Computed values

crystal & case & functional & remark & lg(r$_{net}$ / s⁻¹) per site, competing pathways excluded, T = 150 °C & lg(r$_{net}$ / s⁻¹) per site, competing pathways excluded, T = 250 °C & lg(r$_{net}$ / s⁻¹) per site, competing pathways excluded, T = 350 °C & lg(r$_{net}$ / s⁻¹) per site, competing pathways excluded, T = 450 °C \\
\hline
α-cristobalite SiO$_2$(101) slab with 4.9 Si-H terminations per nm² of surface & reaction Si-H* + SiMe3(NMe2) → Si-SiMe3* + HNMe2 (SiMe3(NMe2) = (dimethylamino)trimethylsilane), 1.63 nm² cell, gas at 10 Pa & transition-state theory on HSE06-D3(BJ)//r2SCAN+rVV10 & r2SCAN+rVV10 missed its lab check on sticking probabilities; with estimated vibrations & -20.8 & -17.4 & -15.0 & -13.3 \\